Calculated properties

With perturbation theory (r2SCAN), we obtain for Bi2 O7 Y2 [P21] an electronic permittivity, as AMSET was given it of 5.1.

With perturbation theory (r2SCAN), we obtain for In1 Sb1 Te1 [Pnma] (temperature: 600, bands: hse06, carriers: electrons, doping: 19) an electronic permittivity, as AMSET was given it of 11.9.

Calculations on As2 Cd3 Hg1 P3 Sb3 [P21] with perturbation theory (r2SCAN) yield an electronic permittivity, as AMSET was given it of 11.4.

Calculations on As2 Cd1 [Pna21] (temperature: 300, bands: hse06, carriers: holes, doping: 19) with perturbation theory (r2SCAN) yield an electronic permittivity, as AMSET was given it of 10.5.

With perturbation theory (r2SCAN), we obtain for Ba1 Bi4 Cu3 La1 Th1 [Cc] (temperature: 300, bands: hse06, carriers: holes, doping: 19) an electronic permittivity, as AMSET was given it of 25.9.

Calculations on marcasite-type OsSb2 (temperature: 300, bands: hse06, carriers: electrons, doping: 19) with perturbation theory (r2SCAN) yield an electronic permittivity, as AMSET was given it of 18.4.

Calculations on Ac1 P1 [Fm-3m] (temperature: 300, bands: hse06, carriers: electrons, doping: 19) with perturbation theory (r2SCAN) yield an electronic permittivity, as AMSET was given it of 13.1.

Calculations on Ag2 Ge1 Te3 [Cmc21] (temperature: 600, bands: hse06, carriers: holes, doping: 19) with perturbation theory (r2SCAN) yield an electronic permittivity, as AMSET was given it of 13.6.